{"compound": "chalcopyrite CuInSe2", "space_group": "I-42d", "system": "Br substituting for Se, 1 in 16", "method": "MACE-MPA-0 (machine-learned potential)", "energy of substitution [eV]": 0.33}
{"compound": "Y4Bi3", "space_group": "I-43d, No. 220", "system": "cadmium substitutional on bismuth, substitution level 1/12", "method": "GGA-PBEsol", "energy of substitution [eV]": 1.50}